Within PBEsol, BaCoCu2 intermetallic in R-3m is found to have a bulk modulus of 64 GPa.
Within PBEsol, plutonium platinum germanide (Pu2Pt2Ge) in P4/mbm (remark: not the ground state) is found to have a bulk modulus of 121 GPa.
Co4Pt3Ni intermetallic in Immm was studied in SevenNet-l3i5 (machine-learned potential), where its bulk modulus equals 256 GPa.
Within MACE-MPA-0 (machine-learned potential), Al3SiCP2N in P1 is found to have a bulk modulus of 109 GPa.
HgCu2SiSe4 in I-42m was studied in WC, where its bulk modulus equals 76 GPa.
Within PET-MAD-S 1.6 (machine-learned potential), InAlPSb in P-4m2 (on the lattice of InGaPSb) is found to have a bulk modulus of 59 GPa.
Within PET-MAD-S 1.6 (machine-learned potential), Mg4CsN2As in P4/mmm is found to have a bulk modulus of 42 GPa.
InGa3AsP3 in Amm2 was studied in PBEsol, where its bulk modulus equals 75 GPa.
Within r2SCAN, ScPtAu2 intermetallic in P4/mmm is found to have a bulk modulus of 160 GPa.
Within PET-OMat-S (machine-learned potential), Mn2FePtNi2 intermetallic in P3m1 is found to have a bulk modulus of 134 GPa.
CdHg3STe3 in Amm2 was studied in PBEsol, where its bulk modulus equals 44 GPa.
iron silicide (FeSi5) in I4/mcm (on the lattice of FeGa5) was studied in r2SCAN, where its bulk modulus equals 42 GPa.
Within r2SCAN, Ta5Cr2 intermetallic in C2/m is found to have a bulk modulus of 215 GPa.
Within MACE-MPA-0 (machine-learned potential), lanthanum scandium lutetium oxide (La2ScLuO6) in Pm is found to have a bulk modulus of 85 GPa.
Within PBEsol, B2 CuPd in Pm-3m is found to have a bulk modulus of 184 GPa.
Within PET-OMat-S (machine-learned potential), lutetium tungsten nitride (LuWN3) in R3c is found to have a bulk modulus of 174 GPa.
Ti3Pt4Bi4 intermetallic in I-42m was studied in PET-OMAD-S (machine-learned potential), where its bulk modulus equals 110 GPa.
Within SevenNet-0 (machine-learned potential), lead tin zinc selenide (PbSnZnSe3) in P2_1/m is found to have a bulk modulus of 21 GPa.
Al3ScS4F4 in P3m1 (on the lattice of Al3GaS4F4) was studied in SevenNet-0+D3(BJ) (machine-learned potential), where its bulk modulus equals 31 GPa.
VWSiGe3 in C2 was studied in PET-OMat-S (machine-learned potential), where its bulk modulus equals 156 GPa.
Within PET-OMat-S (machine-learned potential), Ni4In3Sn3 in P3m1 is found to have a bulk modulus of 87 GPa.
Within HSE06, magnesium hafnium niobium carbide (MgHfNbC) in P2/m is found to have a bulk modulus of 103 GPa.
Pb2LaBiO6 in C2/m was studied in r2SCAN, where its bulk modulus equals 85 GPa.
La3RhS2 in I4/mmm was studied in PBEsol, where its bulk modulus equals 80 GPa.